Calculated properties

PET-OMat-S (machine-learned potential) run on tetragonal HfCuSi2 (P4/nmm), ε_biax = -1.2% in the (001) plane finished: lowest zone-center optical phonon frequency (negative if imaginary) = 101.5 cm⁻¹
r2SCAN+D3(BJ) run on γ-InSe, ε_biax = +1.2% in the (0001) plane finished: lowest zone-center optical phonon frequency (negative if imaginary) = 40.58 cm⁻¹
GGA-PBEsol run on tetragonal MgCu2SiS4 (I-42m) finished: lowest zone-center optical phonon frequency (negative if imaginary) = 83.01 cm⁻¹, one-third of the trace of the high-frequency dielectric tensor = 6.944, Tr(κ_L)/3 at 300 K = 6.275 W m⁻¹ K⁻¹, lattice thermal conductivity perpendicular to the c axis at 300 K = 6.668 W m⁻¹ K⁻¹, c-axis lattice thermal conductivity at 300 K = 5.487 W m⁻¹ K⁻¹, directionally averaged lattice thermal conductivity at 300 K without isotope scattering = 6.323 W m⁻¹ K⁻¹
r²SCAN run on KNaCdO2 (C2/m), on the lattice of RbNaCdO2 finished: lowest zone-center optical phonon frequency (negative if imaginary) = 48.39 cm⁻¹
r²SCAN run on monoclinic Mg2Cd4TeSSe4 (C2/m), ε_biax = -1.5% in the (001) plane finished: lowest zone-center optical phonon frequency (negative if imaginary) = 24.78 cm⁻¹
HISS run on tetragonal BaCu2Bi2 (P4/nmm) finished: lowest zone-center optical phonon frequency (negative if imaginary) = 24.19 cm⁻¹
r²SCAN run on trigonal Ba2SeH2 (P-3m1) finished: lowest zone-center optical phonon frequency (negative if imaginary) = 70.71 cm⁻¹, one-third of the trace of the high-frequency dielectric tensor = 4.045, long-wavelength index of refraction (isotropic average) = 2.011, refractive index difference n_e − n_o = -0.006
DFT-LDA run on monoclinic Ge7Si (Cm) finished: lowest zone-center optical phonon frequency (negative if imaginary) = 64.91 cm⁻¹
r²SCAN run on trigonal SnGe3C2 (P3m1) finished: lowest zone-center optical phonon frequency (negative if imaginary) = 70.85 cm⁻¹
rev-vdW-DF2 run on rhombohedral MgTe (R-3m) finished: lowest zone-center optical phonon frequency (negative if imaginary) = 59.92 cm⁻¹, Tr(κ_L)/3 at 300 K = 5.502 W m⁻¹ K⁻¹, lattice thermal conductivity perpendicular to the c axis at 300 K = 7.555 W m⁻¹ K⁻¹, c-axis lattice thermal conductivity at 300 K = 1.395 W m⁻¹ K⁻¹, directionally averaged lattice thermal conductivity at 300 K without isotope scattering = 5.641 W m⁻¹ K⁻¹
PET-OMat-S (machine-learned potential) run on tetragonal NiPd4Al5 (P4/mmm) finished: lowest zone-center optical phonon frequency (negative if imaginary) = 62.16 cm⁻¹
GGA-PBEsol run on monoclinic Ge2BiSbS5 (Cm) finished: lowest zone-center optical phonon frequency (negative if imaginary) = -60.18 cm⁻¹